SnS-type SnSiSSe monolayer with an upper Si–Se sublayer and a lower Sn–S sublayer, lowest structure found in 2×2 supercell search, polar lattice, SG P1 / r²SCAN+rVV10 (remark: not checked against measurements; only roughly relaxed, and may have returned to the polar or another known form) / absolute electrostatic potential step across it: 0.60 V / vertical distance between the topmost and bottommost atoms: 3.43 angstrom